[PBEsol] FeCo2Pt in P4/mmm, No. 123, Pd_Co, 1/16 substitution: lattice parameter along the a axis = 3.645 angstrom, c lattice constant = 3.637 angstrom, doped-site bond distance d_avg, averaged over the 12 nearest neighbours = 2.626 angstrom, volumetric strain based on volume per atom = 1.244 %
[optB88-vdW] Ti2NbRh3(110) surface in P4/mmm, No. 123, slab thickness = 4.1 Å: E_vac − EF = 4.43 eV
[PBEsol] CdSn3Se4 in R-3m, (10-10) surface, 6.0 Å film: valence band maximum below the vacuum level = 4.78 eV
[HSE06] Cu2ZnSiS2Te2 in Fmm2, No. 42, As_Te, 1/8 substitution: calculated largest energy gap near the Fermi level = 0.788 eV, calculated energy of the lowest unoccupied state relative to the highest occupied state = 0.000 eV
[LDA] W4Mo5(110) surface in I4/mmm, No. 139, slab thickness = 20.0 Å (remark: doubtful: it includes the strain energy of another functional's geometry): surface energy = 3.37 J/m2
[LAK] A15 Mo3Al in Pm-3n, No. 223, Nb_Al, 1/8 substitution: density of states N(E) averaged over approximately EF ± 0.4 eV = 0.467 states/eV per atom
[LDA] disodium tetraselenide in I-42d, No. 122, Sr_Na (site 1 of 2), 1/16 substitution (remark: doubtful: it includes the strain energy of another functional's geometry): substitutional energy = -1.72 eV
[PBEsol] BaLaSi2(100) surface in Cmcm, No. 63, slab thickness = 9.1 Å: density of states N(E) averaged over approximately EF ± 0.2 eV = 0.794 states/eV per atom
[MACE-MPA-0 (machine-learned potential)] Mg4La4N4SO3 in Cm: maximum phonon frequency at Γ (simulation cell) = 502.1 1/cm
[MS-B86bl] Ca2AgGa5 in P21/m, neutral C interstitial, 32-atom cell: density of states N(E) averaged over approximately EF ± 0.4 eV = 0.304 states/eV per atom
[LDA] BaSrSi(100) surface in Pnma, No. 62, slab thickness = 16.8 Å (remark: doubtful: the gap is so narrow that the bands may be crossed or inverted): calculated lowest direct bandgap = 0.117 eV
[HSE06] delta′-niobium mononitride in P63/mmc, No. 194, Re_Nb, 1/18 substitution: substitutional energy = 3.84 eV
[AM05] ordered Sn0.5Ge0.5 in P-4m2, No. 115: density of states N(E) averaged over approximately EF ± 0.4 eV = 0.132 states/eV per atom
[BEEF-vdW] LiCe2O3H(100) surface in Immm, No. 71, slab thickness = 5.2 Å: density of states N(E) averaged over approximately EF ± 0.2 eV = 1.277 states/eV per atom, spin polarization P close to the Fermi level = 92.06 %, largest local magnetic moment (spin contribution) = 1.019 μ_B
[LDA] Ga7SeN8 in Cm, No. 8, two solute atoms far from each other (remark: doubtful: it includes the strain energy of another functional's geometry): defect–defect interaction energy (negative if attractive) = -0.412 eV
[PBEsol] NaIn2I3(001) surface in Immm, No. 71, slab thickness = 7.2 Å: surface energy = 0.17 J/m2
[r²SCAN] MnZn2N3 in Cmc21, (110) surface, 9.4 Å film (remark: not the ground state): EA = 4.42 eV
[revTPSS] silver tetrathioarsenate in Pmn21, No. 31, Cd_Ag (site 2 of 2), 1/12 substitution: calculated largest energy gap near the Fermi level = 0.545 eV, calculated energy of the lowest unoccupied state relative to the highest occupied state = 0.000 eV
[PBEsol] ZnWF6 in R-3, Fe substituting for W, 1 in 4: density of states N(E) averaged over approximately EF ± 0.4 eV = 0.480 states/eV per atom, spin polarization P close to the Fermi level = 48.14 %, net spin magnetisation per cell = 9.357 μ_B, largest local magnetic moment (spin contribution) = 3.921 μ_B
[HSE06] Au3In3S3TeSe2 in Cm, No. 8 (remark: doubtful: this method may have relaxed the cell to another structure than the given one): average volume per atom = 29.3 A^3/atom
[r2SCAN+SOC] SnCoGe in F-43m, In substituting for Ge, 1 in 8: density of states N(E) averaged over approximately EF ± 0.4 eV = 0.588 states/eV per atom
[r2SCAN+D3(BJ)] TaMoS3Se in R3m: density of states N(E) averaged over approximately EF ± 0.4 eV = 0.355 states/eV per atom
[PBEsol] MnRh2Al3 in P4/mmm, No. 123: polycrystalline transverse sound velocity = 3.753 km/s, θD^el = 530.3 K
[r2SCAN+D3(BJ)] Ag2Cu2Al in P3m1, No. 156, Au_Cu (site 4 of 4), doped with 25% gold: density of states N(E) averaged over approximately EF ± 0.4 eV = 0.274 states/eV per atom